DFT results

Compound	Symmetry	System	Functional	Remark	Result
Rb2LiAsF6	Fm-3m	-	r2SCAN	doubtful	hole mass (harmonic mean over directions) 2.602 m_e
C$_{3}$H$_{6}$MoN$_{2}$O$_{6}$	P2$_{1}$/m	under an applied pressure of 3 GPa	rVV10	doubtful	hole mass (harmonic mean over directions) 3.818 m_e
thiourea (CH4N2S) phase VI	Pnma	at 4 GPa	r2SCAN+D3(BJ)	-	hole mass (harmonic mean over directions) 1.537 m_e
P3Cl14Br	I4/m	-	AM05	doubtful	hole mass (harmonic mean over directions) 3.849 m_e
Mg1 O3 Sn2	Pmn2$_{1}$	(001) in-plane biaxial strain of +2%	MVS	-	hole mass (harmonic mean over directions) 0.545 m_e; median energy of the optical transitions 4.275 eV
Pb2 S2 Se1 Zn1	Cmc2$_{1}$	(001) in-plane biaxial strain of -1.5%	PBEsol	-	hole mass (harmonic mean over directions) 0.815 m_e; energy relative to the unstrained cell 3.240 meV/atom; mean in-plane stress, positive in tension -1.190 GPa
Na2SeO4	Cmcm	+1.5% uniaxial strain along [010]	PBEsol	-	hole mass (harmonic mean over directions) 3.253 m_e; energy relative to the unstrained cell 0.471 meV/atom; uniaxial stress, positive in tension 0.918 GPa
C1 O1 Se1	R3m	under an applied pressure of 1 GPa	TASK	-	hole mass (harmonic mean over directions) 2.461 m_e
Ag2HfTeO6	Fm-3m	-	r2SCAN	-	hole mass (harmonic mean over directions) 1.953 m_e
In1 Sc1 Se3	P2$_{1}$/m	-	PBEsol	-	hole mass (harmonic mean over directions) 0.388 m_e; shear modulus (Hill average) 13.75 GPa; Young's modulus (Hill average) 36.77 GPa; Poisson's ratio (Hill average) 0.337; longitudinal speed of sound in a polycrystal 3.221 km/s
Mg1 N1 O1 Sc1	Pbcm	under an applied pressure of 3 GPa	PBEsol	doubtful	hole mass (harmonic mean over directions) 0.481 m_e
Ge1 O8 Sn3	C222	-	PBEsol	doubtful	hole mass (harmonic mean over directions) 3.028 m_e
GaAl4As5	I-4m2	+1% uniaxial strain along [110]	r2SCAN	-	hole mass (harmonic mean over directions) 0.257 m_e; energy relative to the unstrained cell 0.580 meV/atom; uniaxial stress, positive in tension 0.838 GPa
Ca1 Cl6 Mn1	R-3	-	PBEsol	-	hole mass (harmonic mean over directions) 2.876 m_e; shear modulus (Hill average) 13.30 GPa; Young's modulus (Hill average) 33.99 GPa; elastic constant C11 40.83 GPa; elastic constant C12 11.13 GPa; elastic constant C13 20.07 GPa
double perovskite MgLa$_{2}$GeO$_{6}$	-	(0001) in-plane biaxial strain of -3%, no out-of-plane cell relaxation	WC	doubtful	hole mass (harmonic mean over directions) 1.681 m_e
C$_{6}$H$_{2}$Cl$_{2}$O$_{4}$	P2$_{1}$/c	-	rVV10	-	hole mass (harmonic mean over directions) 2.761 m_e
Al1 Li1 O2	P6$_{3}$/mmc	-	PBEsol+D3	-	hole mass (harmonic mean over directions) 1.128 m_e
C4H14Br2CoN2O6	P21/c	on the lattice of C4H14Cl2CoN2O6	r2SCAN	doubtful	hole mass (harmonic mean over directions) 6.843 m_e
elpasolite Cs$_{2}$AgBiCl$_{6}$	-	-	GLLB-SC	-	hole mass (harmonic mean over directions) 0.514 m_e
Be1 Mg3 Se2 Te2	Pmm2	-	TASK	-	hole mass (harmonic mean over directions) 0.760 m_e
Ag4 Ba1 Se3	Cmcm	-	r2SCAN	-	hole mass (harmonic mean over directions) 0.231 m_e
O2 Sc1	C2/m	(001) in-plane biaxial strain of +2.4%, no out-of-plane cell relaxation	r2SCAN+D3(BJ)	-	hole mass (harmonic mean over directions) 1.903 m_e; energy relative to the unstrained cell 16.24 meV/atom; mean in-plane stress, positive in tension 9.764 GPa
B2 Hf1 O6 Pb1	R-3	-	LAK	-	hole mass (harmonic mean over directions) 1.873 m_e
C14H12N2O4	P-1	+1.6% biaxial strain in the (001) plane	rVV10	doubtful	hole mass (harmonic mean over directions) 4.395 m_e
C$_{4}$H$_{10}$N$_{2}$O$_{4}$	P2$_{1}$2$_{1}$2$_{1}$	(001) in-plane biaxial strain of -1.5%	rVV10	-	hole mass (harmonic mean over directions) 4.747 m_e; energy relative to the unstrained cell 0.527 meV/atom; mean in-plane stress, positive in tension -0.703 GPa
Li2 Nb2 S1 Se3	P3m1	-	PBEsol	-	hole mass (harmonic mean over directions) 0.664 m_e; shear modulus (Hill average) 53.82 GPa; Young's modulus (Hill average) 131.1 GPa; elastic constant C11 172.2 GPa; elastic constant C12 45.01 GPa
Na3TeF	Pm-3m	+1.5% biaxial strain in the (001) plane, other dimensions held	WC	-	hole mass (harmonic mean over directions) 0.790 m_e
Pb4Zr3O10	I4/mmm	-	r2SCAN	-	hole mass (harmonic mean over directions) 0.634 m_e
Al2 O5 Zr1	Cmcm	-	PBEsol	-	hole mass (harmonic mean over directions) 1.132 m_e; shear modulus (Hill average) 78.29 GPa; Young's modulus (Hill average) 203.2 GPa; Poisson's ratio (Hill average) 0.298; longitudinal speed of sound in a polycrystal 8.047 km/s
pyrite-type SnO2	Pa-3	-	PBEsol	doubtful	hole mass (harmonic mean over directions) 2.273 m_e
InSb3STe5	Cm	-	r2SCAN+rVV10	doubtful	hole mass (harmonic mean over directions) 0.253 m_e
LaScAl2O6	P4/mmm	+0.75% shear strain between [100] and [001]	r2SCAN	-	hole mass (harmonic mean over directions) 0.788 m_e; energy relative to the unstrained cell 0.260 meV/atom; shear stress 1.082 GPa